Computed values

| compound | space group | theory | result |
|---|---|---|---|
| monoclinic In2NbCl6 | P21/c, No. 14 | r2SCAN+rVV10 shifted to the HSE06 gap | index of refraction at 589 nm for light polarized 5° from the c-axis 1.95; RI at 589 nm (along b) 2.24; refractive index at 589 nm for light polarized almost perpendicular to the bc plane 2.50 |
| monoclinic Li5SiN3 | C2/c, No. 15 | r2SCAN shifted to the HSE06 gap | refractive index at 589 nm for light polarized almost perpendicular to the bc plane 2.06; index of refraction at 589 nm for light polarized 6° from the c-axis 2.08; RI at 589 nm (along b) 2.08 |
| triclinic C20H14I2N4O2 | P-1, No. 2 | r2SCAN+rVV10 shifted to the HSE06 gap | index of refraction at 589 nm for light polarized 30° from the c-axis 1.62; refractive index for 589 nm light polarised at an angle of 46° to the b-axis 1.78; refractive index at 589 nm in a direction 43° from the a axis 2.85 |
| triclinic PdC10N2H8Br2Cl2 | P-1, No. 2 | r2SCAN+rVV10 shifted to the HSE06 gap | refractive index at 589 nm in a direction 46° from the a axis 1.67; refractive index for 589 nm light polarised at an angle of 23° to the b-axis 1.88; index of refraction at 589 nm for light polarized 42° from the c-axis 2.07 |
| monoclinic Cs3Ba2NpSe6 | C2/m, No. 12 | r2SCAN+rVV10 shifted to the HSE06 gap | refractive index along c* at a wavelength of 589 nm 2.41; index of refraction along a at a wavelength of 589 nm 2.74; RI at 589 nm (along b) 2.85 |
| orthorhombic K2MnO4 | Pnma, No. 62 | r2SCAN+U shifted to the HSE06 gap | index of refraction along a at a wavelength of 589 nm 2.07; RI at 589 nm (along b) 2.03; refractive index along the c axis at 589 nm 2.01 |
| monoclinic KTl3Br6 | P21/c, No. 14 | r2SCAN+rVV10 shifted to the HSE06 gap | refractive index at 589 nm in a direction 10° from the a axis 2.21; refractive index approximately perpendicular to (001) at a wavelength of 589 nm 2.30; RI at 589 nm (along b) 2.46 |
| orthorhombic K2MnS2 | Ibam, No. 72 | r2SCAN+rVV10 shifted to the HSE06 gap | index of refraction along a at a wavelength of 589 nm 2.01; RI at 589 nm (along b) 1.98; refractive index along the c axis at 589 nm 2.13 |
| TlAg2RhF6 | R-3 | r2SCAN shifted to the HSE06 gap | refractive index perpendicular to the c axis at 589 nm 1.88; refractive index along the c axis at 589 nm 1.90 |
| LiSn(PO4)(OH) | P-1 | r2SCAN shifted to the HSE06 gap | refractive index at 589 nm in a direction 42° from the a axis 1.76; index of refraction at 589 nm for light polarized 22° from the c-axis 1.78; refractive index at 589 nm in a direction 52° from the a axis 1.82 |
| rhombohedral Ba4TiRu3O12 | R-3m, No. 166 | r2SCAN shifted to the HSE06 gap | refractive index perpendicular to the c axis at 589 nm 2.17; refractive index along the c axis at 589 nm 3.32 |
| SrTcF6 | R-3 | r2SCAN shifted to the HSE06 gap | refractive index perpendicular to the c axis at 589 nm 1.62; refractive index along the c axis at 589 nm 1.68 |
| orthorhombic Mg2TiGeN4 | Pmn21, No. 31 | r2SCAN shifted to the HSE06 gap | index of refraction along a at a wavelength of 589 nm 2.34; RI at 589 nm (along b) 2.26; refractive index along the c axis at 589 nm 2.36 |
| orthorhombic Li4CeO4 | Cmcm, No. 63 | r2SCAN shifted to the HSE06 gap | index of refraction along a at a wavelength of 589 nm 2.01; RI at 589 nm (along b) 1.92; refractive index along the c axis at 589 nm 1.98 |
| CsKCdF4 | I4mm | r2SCAN shifted to the HSE06 gap | refractive index perpendicular to the c axis at 589 nm 1.49; refractive index along the c axis at 589 nm 1.50 |
| KSmS2 | R-3m | r2SCAN+rVV10 shifted to the HSE06 gap | refractive index perpendicular to the c axis at 589 nm 2.31; refractive index along the c axis at 589 nm 2.17 |
| orthorhombic RbLaHgTe3 | Cmcm, No. 63 | r2SCAN+rVV10 shifted to the HSE06 gap | index of refraction along a at a wavelength of 589 nm 3.10; RI at 589 nm (along b) 2.96; refractive index along the c axis at 589 nm 3.22 |
| trigonal CsRbPb2As2 | P3m1, No. 156 | r2SCAN shifted to the HSE06 gap + SOC | refractive index perpendicular to the c axis at 589 nm 3.79; refractive index along the c axis at 589 nm 2.86 |
| rhombohedral Li4RaAs2 | R-3m, No. 166 | r2SCAN shifted to the HSE06 gap | refractive index perpendicular to the c axis at 589 nm 3.31; refractive index along the c axis at 589 nm 3.67 |
| monoclinic Tl2ThSnS4 | P2/m, No. 10 | r2SCAN+rVV10 shifted to the HSE06 gap | index of refraction at 589 nm for light polarized 8° from the c-axis 3.38; RI at 589 nm (along b) 3.52; refractive index at 589 nm for light polarized almost perpendicular to the bc plane 3.53 |
| rhombohedral KIF6 | R-3, No. 148 | r2SCAN shifted to the HSE06 gap | refractive index perpendicular to the c axis at 589 nm 1.71; refractive index along the c axis at 589 nm 1.73 |
| Rb2(O2)Br | C2/m | r2SCAN+rVV10 shifted to the HSE06 gap | index of refraction at 589 nm for light polarized 36° from the c-axis 1.51; refractive index at 589 nm in a direction 43° from the a axis 1.53; RI at 589 nm (along b) 1.60 |
| C20H32CdN4O6S2 | P-1 | r2SCAN+rVV10 shifted to the HSE06 gap | refractive index at 589 nm in a direction 33° from the a axis 1.60; refractive index for 589 nm light polarised at an angle of 49° to the b-axis 1.77; index of refraction at 589 nm for light polarized 30° from the c-axis 1.91 |
| monoclinic Bi3SbS6 | P21/m, No. 11 | r2SCAN shifted to the HSE06 gap + SOC | refractive index along the c axis at 589 nm 4.07; refractive index at 589 nm normal to the bc plane 4.46; RI at 589 nm (along b) 4.66 |
| CdUO4 | Cmmm | r2SCAN shifted to the HSE06 gap + SOC | index of refraction along a at a wavelength of 589 nm 2.21; RI at 589 nm (along b) 1.99; refractive index along the c axis at 589 nm 2.29 |
| tetragonal SrAcNpN4 | I4mm, No. 107 | r2SCAN shifted to the HSE06 gap | refractive index perpendicular to the c axis at 589 nm 3.70; refractive index along the c axis at 589 nm 3.35 |
| monoclinic ZrTeS4 | C2/m, No. 12 | r2SCAN+rVV10 shifted to the HSE06 gap | refractive index at 589 nm for light polarized almost perpendicular to the bc plane 3.29; index of refraction at 589 nm for light polarized 6° from the c-axis 5.21; RI at 589 nm (along b) 5.21 |
| K2Pt(CN)4Cl2 | P21/c | r2SCAN shifted to the HSE06 gap | refractive index along the c axis at 589 nm 1.71; refractive index at 589 nm normal to the bc plane 1.76; RI at 589 nm (along b) 1.80 |
| MgZrN2 | R-3m | r2SCAN shifted to the HSE06 gap | refractive index perpendicular to the c axis at 589 nm 2.94; refractive index along the c axis at 589 nm 2.69 |
| monoclinic CrNb2O6 | C2/c, No. 15 | r2SCAN+U shifted to the HSE06 gap | index of refraction at 589 nm for light polarized 27° from the c-axis 2.27; RI at 589 nm (along b) 2.31; refractive index at 589 nm in a direction 37° from the a axis 2.53 |
| triclinic Er(IO3)3·2H2O | P-1, No. 2 | r2SCAN+rVV10 shifted to the HSE06 gap | refractive index for 589 nm light polarised at an angle of 35° to the b-axis 1.92; index of refraction at 589 nm for light polarized 31° from the c-axis 1.98; refractive index for 589 nm light polarised at an angle of 56° to the b-axis 2.01 |
| orthorhombic Fr3O4At | Imm2, No. 44 | r2SCAN+rVV10 shifted to the HSE06 gap | index of refraction along a at a wavelength of 589 nm 1.94; RI at 589 nm (along b) 2.06; refractive index along the c axis at 589 nm 1.90 |